a monoclinic SrLa2TaS6Cl(10-1) slab [P2_1] was studied in r2SCAN, where its surface energy equals 0.3 J/m2.
Within r2SCAN+D4, chalcostibite CuSbS2 [Pnma] is found to have a density of 5.03 g/cm³ and an energy above competing phases of 3 meV/atom. When CuSbS2 (Pnma) is measured, the density is 4.95 g/cm³ (chalcostibite, natural mineral).